Simulation summary

r2SCAN ΔSCF on r2SCAN+rVV10 geometries run on clean Cu(111) surface, surface Cu atom (bonded to 9 Cu, and to Si of the adsorbate; level with the adsorbate-free surface's top heavy atom; Cu-Cu 2.48 to 2.55 Å, Cu-adsorbate Si 2.26 Å) beside reacted Si(nPr)Cl3 (split into C3H7Cl2Si (on Cu) and Cl (on Cu)), θ = 1.14 nm⁻² (remark: its lab check passed, but had no case like this; other products may be lower) finished: EB(Cu 2p3/2) (EF = 0, calibrated to one experimental line) = 933.23 eV, Cu 2p3/2 relative binding energy (substrate line set to zero) = 0.42 eV, initial-state component of the Cu 2p3/2 binding energy shift with respect to the substrate line = 0.61 eV, Cu 2p3/2 final-state shift vs. the substrate line = -0.19 eV